Calculated properties

Task: estimate the AM05 result for Zr substituting for V (site 1 of 2) in V5MoSi2 (P-4m2) (1 in 20).
Answer: mean density of states in a window of roughly ±0.4 eV centred on EF 1.077 states/eV per atom